First-principles data

A free-standing [111] NW (diameter 0.77 nm) of triniobium aluminide (Nb$_{3}$Al) (Pm-3n) (24 atoms per unit cell, composition Al$_{6}$Nb$_{18}$) was studied in PBEsol on rescaled r²SCAN geometries (remark: not checked against measurements), where its energy ΔE above the bulk crystalline phase (T = 0 K) equals 1.343 eV/atom and its effective surface energy γ$_{eff}$ at 0 K (excess energy per nominal area) equals 2.40 J m⁻².